[r2SCAN+rVV10] α-cristobalite SiO2(101) with 4.9 single silanols per nm², reaction O-Zr(C5H5)(NMe2)2* + O3 → O-Zr(C5H5)(NMe2)(NMeCH2-OOOH)* (oxidant's insertion; following O-H* + ZrCp(NMe2)3 → O-Zr(C5H5)(NMe2)2* + HNMe2; the grafted Zr is bonded to one O of the surface), 1.63 nm² cell: Bader charge of the reacting C atom at the transition state = 0.38 e, Bader charge of the reacting H atom at the transition state = 0.27 e